First-principles data

* N4OSTi4 (#8): HSE06 (remark: doubtful: it includes the strain energy of another functional's geometry) ΔH_mix relative to Ti2N2O (Cmc21) and Ti2N2S (Cmc21) 3.686 meV/atom